Task: estimate the r2SCAN result for a neutral indium monovacancy (14-fold site) in CaPd<sub>6</sub>In<sub>6</sub> [C2/m, No. 12] (26 atoms per supercell, pure elements as reference).
Answer: ΔE<sub>f</sub> 1.75 eV

Task: estimate the HSE06 result for a neutral W vacancy in WRu2Zn [Fm-3m] (32-atom cell, from the pure elements) (remark: doubtful: it includes the strain energy of another functional's geometry).
Answer: ΔE<sub>f</sub> 5.04 eV

Task: estimate the PET-OMat-S+D3(BJ) (machine-learned potential) result for a neutral rubidium monovacancy (site 2 of 2) in Rb<sub>2</sub>TlInO<sub>4</sub> [P2/m, No. 10] (32 atoms per supercell, pure elements as reference).
Answer: ΔE<sub>f</sub> 2.81 eV

Task: estimate the r2SCAN+rVV10 result for a neutral arsenic monovacancy (site 1 of 4) in In<sub>5</sub>Al<sub>3</sub>As<sub>4</sub>Sb<sub>4</sub> [R3m, No. 160] (48 atoms per supercell, pure elements as reference) (remark: doubtful: it includes the strain energy of another functional's geometry).
Answer: ΔE<sub>f</sub> 3.58 eV